Calculated properties

According to r2SCAN meta-GGA, the Ru-Ti pair (Ru on Cu's site and Ti on Cu's site) in Cu (Fm-3m) (108-site supercell, 2.34 Å apart, on lattice sites 2.53 Å apart, sharing 4 host neighbours) has a relaxation volume change ΔV_rel on pairing of 0.1 Å3, a max. displacement of a matrix atom of 0.12 angstrom, a net Bader charge of ruthenium of -0.41 e, a closest Ru-Cu contact of 2.56 angstrom, a distance of the ruthenium atom from its nominal lattice position of 0.08 angstrom and a net Bader charge of titanium of 1.37 e.